Calculated properties

formula  case  method  remark  initial-state ΔBE(O 1s) vs. the O mean in the defect-free film [eV]  initial-state O 1s core-level binding energy shift relative to the same atom in the defect-free structure [eV]
low-density a-InGaZnO4 model with ρ = 5.53 g·cm⁻³  O atom (bonded to 1 In, 1 Ga and 1 Zn; 3.25 Å from the defect) at an O vacancy (charge +2; the missing O was bonded to 1 Ga and 3 Zn; nearest metals Ga at 2.3 Å, Zn at 2.6 Å, Zn at 3.1 Å, Zn at 3.5 Å and Ga at 3.6 Å)  DFT-r2SCAN  not checked against measurements; a learned potential made the glass; without the cell's charged background, about 0.2 eV higher per unit of positive charge; with the core hole its sign may differ  0.25  0.08